| crystal | symmetry | system | method | remark | result |
|---|---|---|---|---|---|
| tetragonal TiAuIn2 | P4/mmm | - | r²SCAN | - | a-axis lattice constant 4.321 Å; unit-cell parameter c 4.098 Å |
| tetragonal ScAlV2O8 | I-4m2 | - | r²SCAN | - | effective mass of electrons 1.43 m_0 |
| MgZn5S5Se | P3m1 | neutral Se-on-S antisite (site 5 of 5), 48-atom cell, from the pure elements | optPBE-vdW | - | defect formation enthalpy ΔHf 0.45 eV |
| triclinic ZnIn3AsTe4 | P1 | antimony-on-zinc substitution, 1 in 4 | HSE06 | doubtful: it includes the strain energy of another functional's geometry | substitution energy E_sub 2.77 eV |
| trigonal TiSn2S2Se4 | P-3m1 | - | r²SCAN+D3(BJ) | - | a-axis lattice constant 3.689 Å; unit-cell parameter c 18.23 Å |
| rhombohedral Hg2Zn2Se3Te | R3m | neutral zinc vacancy (site 1 of 2), 32-atom cell, from the pure elements | vdW-DF2 | doubtful: it includes the strain energy of another functional's geometry | defect formation enthalpy ΔHf 1.46 eV |
| Ag2CuSnSe4 | I-4 | - | r²SCAN | - | volume per atom 25.5 Å³ per atom |
| orthorhombic ScMnAl | Imma | - | r²SCAN | - | a-axis lattice constant 4.992 Å; b-axis lattice constant 5.223 Å; unit-cell parameter c 7.172 Å |
| YScGa | Pnma | (001) surface, 8.2 Å film | r²SCAN+SOC | - | surface energy σ 1.19 J m-2 |
| MnAu7 | I4/mmm | neutral Mn vacancy, 32-atom cell, Au-rich | PET-OMat-S (machine-learned potential) | - | defect formation enthalpy ΔHf 0.14 eV |
| trigonal PbRu2O6 | P-31m | neutral lead-on-ruthenium antisite defect, 27-atom cell, from the pure elements | r²SCAN+rVV10 | doubtful: the cells may be in different spin or electronic states, so their differences needn't come from the stated change | defect formation enthalpy ΔHf -0.26 eV |
| tetragonal Sc5Ir4In(101) surface | P4/mmm | 9.2 Å film | WC | - | work function 3.57 eV |
| monoclinic BaLaF5 | C2/c | potassium-on-barium substitution, 1 in 6 | r²SCAN | - | total magnetic moment per cell 1 μB; largest local magnetic moment (spin contribution) 0.064 μB |
| Sc2BiTe | R3m | neutral Te vacancy, 28-atom cell | HSE06 | - | average DOS within approximately ±0.4 eV of the Fermi level 0.539 states/eV per atom |
| tsumoite (BiTe) | - | strontium-on-bismuth substitution (site 3 of 3), 1 in 18 | HSE06+D3(BJ) | - | calculated gap between the highest occupied and lowest unoccupied levels 0.000 eV |
| Rh5Ge3 | - | slab model of the (100) surface, about 14 Å thick, with Pd for the outermost Rh | HSE06 | - | average DOS within approximately ±0.2 eV of the Fermi level 0.372 states/eV per atom |
| triclinic BeSe8 | P1 | close pair | LDA | - | calculated gap between the highest occupied and lowest unoccupied levels 0.016 eV |
| monoclinic BiTeO3I | P21/c | antimony-on-bismuth substitution, 1 in 4 | GGA-PBEsol | doubtful: it includes the strain energy of another functional's geometry | substitution energy E_sub 0.60 eV |
| tetragonal MnFeSi2 | P4/mmm | cobalt-on-iron substitution, 1 in 8 | PET-OMat-S (machine-learned potential) | - | substitution energy E_sub -0.28 eV |
| tetragonal Ti4Rh5Cu | P4/mmm | neutral rhodium vacancy (site 1 of 3), 40-atom cell, from the pure elements | HSE06 | doubtful: it includes the strain energy of another functional's geometry | defect formation enthalpy ΔHf 2.22 eV |
| Ca2MnBr6 | - | neutral manganese-on-calcium antisite defect in a sheet, 27-atom cell | HSE12s | - | calculated max. energy gap near EF 5.366 eV; calculated gap between the highest occupied and lowest unoccupied levels 5.366 eV; total magnetic moment per cell 20 μB; largest local magnetic moment (spin contribution) 4.634 μB |
| hexagonal WAl5 | P6322 | silicon-on-tungsten substitution, 1 in 8 | OFR2 | - | average DOS within approximately ±0.4 eV of the Fermi level 0.306 states/eV per atom |
| CrNi4 | I4/m | - | MEAM (force field) | - | G_Hill 79.50 GPa; Hill-averaged Young's modulus 208.9 GPa; single-crystal elastic constant C11 272.1 GPa; single-crystal elastic constant C12 131.5 GPa; single-crystal elastic constant C13 157.5 GPa; single-crystal elastic constant C33 245.2 GPa |
| tetragonal VCo3Si5 | I-4m2 | - | AM05 | - | average DOS within approximately ±0.4 eV of the Fermi level 0.377 states/eV per atom |